With r2SCAN+SOC, we obtain for a neutral H interstitial in Ga2PSb (space group P1) (32-atom cell, from the pure elements) (remark: doubtful: it includes the strain energy of another functional's geometry) an E$_{form}$ of 1.76 eV.
Calculations on AgCuF$_{3}$ (space group Pnma, no. 62) with SevenNet-l3i5 (machine-learned potential) yield an E$_{form}$ of -1.34 eV/atom.
With PET-MAD-S 1.6 (machine-learned potential), we obtain for Cd6ZnHg3Se2Te8 (space group Pm) a speed of sound (shear waves, polycrystal) of 1.470 km s⁻¹ and a Debye temperature from elastic constants of 153.0 K.
With DFT-PBEsol, we obtain for Pt$_{9}$Ge$_{5}$As (space group P2$_{1}$/m, no. 11) (middle one of the dopant pairs) a DOS near E$_{F}$ (about ±0.4 eV) of 0.383 states/eV per atom.
With PBE0-1/3, we obtain for the neutral Sr vacancy in Sr$_{3}$NiPtO$_{6}$ (space group R$\bar{3}$c, no. 167) (44-atom supercell) (remark: doubtful: the k-mesh, or the interpolation on it, may be too coarse) a calculated energy of the lowest unoccupied state relative to the highest occupied state of 1.130 eV.
Calculations on the (0 1 0) surface of HfNb$_{3}$C$_{2}$N$_{2}$ (space group Cm, no. 8) (d$_{slab}$ = 4.6 Å) with HISS yield a calculated electronic band gap of 0.00 eV.
With DFT (LDA), we obtain for Ge on the As site (site 2 of 5) in Ga$_{2}$Al$_{4}$As$_{5}$Sb (space group Cm, no. 8) (1/15 substitution) (remark: doubtful: it includes the strain energy of another functional's geometry) a ΔE$_{sub}$ of 1.39 eV.
With vdW-DF-cx, we obtain for a two-dimensional crystal of CrAlSe$_{3}$ (space group Cmc2$_{1}$, no. 36) (layer number N = 1) (remark: doubtful: it includes the strain energy of another functional's geometry) an E$_{form}$ of -0.62 eV/atom.
With DFT-PBEsol, we obtain for a (10-10) film of Zr3Mn3Ge2Si (about 11 Å thick (on the ordered crystal's own axes), with Pb for the outermost Ge) an average nearest-neighbor distance of 2.553 Å, a distance between the outermost atomic planes of 10.78 Å and a d$_{NN}$ between a substituted site and the rest of the film of 2.820 Å.
With DFT-PBEsol, we obtain for Mn on the Cu site in stannite-type Cu$_{2}$CdSnS$_{4}$ (1/8 substitution) (remark: doubtful: the moment doesn't fit the electron count, so bands are partly filled on this k-mesh) a total spin moment per cell of 4.37 μ_B and a max. atomic spin moment m$_{s}$ of 3.840 μ_B.
With DFT-HSE06, we obtain for As on the Te site (site 3 of 8) in ordered Cd$_{0.875}$Zn$_{0.125}$Te (space group P3m1, no. 156) (1/24 substitution) (remark: doubtful: it includes the strain energy of another functional's geometry) a ΔE$_{sub}$ of 1.93 eV.
With DFT-PBEsol, we obtain for Ni$_{2}$MoGe$_{3}$ (space group Pmc2$_{1}$, no. 26) a lowest ω$_{opt}$(Γ) (< 0 if imaginary) of 97.00 cm⁻¹.
With WC, we obtain for ZrVMoGa4 (space group I-4m2) a calculated electronic band gap of 0.00 eV.
Calculations on the (1 0 0) surface of Hf$_{5}$CN$_{4}$ (space group C2/m, no. 12) (d$_{slab}$ = 13.9 Å) with HSEsol (remark: doubtful: it includes the strain energy of another functional's geometry) yield a surface energy γ of 2.83 J/m2.
With DFT-r2SCAN, we obtain for BaCd$_{2}$N$_{2}$ (space group P$\bar{3}$m1, no. 164) an a of 3.893 Å, a c-axis length of 6.857 Å, a density of 7.199 g/cm³, an average nearest-neighbor distance of 2.462 Å and an average distance from Ba to its 6 nearest neighbors of 2.877 Å.
With MACE-MPA-0 (machine-learned potential), we obtain for the (1 0 0) surface of Au$_{2}$PdSn (space group I$\bar{4}$m2, no. 119) (d$_{slab}$ = 8.2 Å) a surface energy γ of 0.75 J/m2.